α-Al₂O₃, gallium substitutional on aluminum (Ga(Al)), charge -1, spin 1/2, about C3 symmetry, nucleus: Al with 6 O at 1.81 to 1.99 Å, 3.67 Å from the atom with the most spin, mean of 3 alike by PBEsol on HSE06 geometries (remark: this charge is never the stable one; the isotropic part lacks core polarization) -> isotropic ²⁷Al hyperfine coupling a 14.6 MHz, axial ²⁷Al hyperfine coupling b (A∥ = a + 2b) 0.36 MHz
wurtzite AlN (space group P6₃mc), hydrogen interstitial defect next to a nitrogen interstitial (Hᵢ–Nᵢ), charge -1, spin 1/2, about Cs symmetry, nucleus: Al with 4 N at 1.76 to 1.92 Å, 1.76 Å from the atom with the most spin by HSE06 (remark: this charge is never the stable one; the isotropic part lacks core polarization) -> isotropic ²⁷Al hyperfine coupling a -26.4 MHz, axial ²⁷Al hyperfine coupling b (A∥ = a + 2b) 2.85 MHz